First-principles data

Task: estimate the DFT (r2SCAN) result for H_i near a-SiO₂ on β-Ga₂O₃(2̄01) (amorphous SiO₂ layer, 1.5 Å away from interface 2, bonded to 1 oxygen when the charge is +1 and to 1 gallium when it is -1) (remark: one site in one model; shallow levels aren't counted).
Answer: equilibrium charge state for EF at EV of β-Ga₂O₃ 1 e and most stable charge state q with Fermi level at the conduction-band minimum of β-Ga₂O₃ -1 e

Task: estimate the DFT (r2SCAN) result for a Ga vacancy near the interface of amorphous Al2O3 on β-Ga2O3(-201) (2.3 Å into β-Ga₂O₃ from interface 1) (remark: one site in one model; shallow levels aren't counted; includes a wider rearrangement of the stack).
Answer: equilibrium charge state for EF at EV of β-Ga₂O₃ 2 e and most stable charge state q with Fermi level at the conduction-band minimum of β-Ga₂O₃ -3 e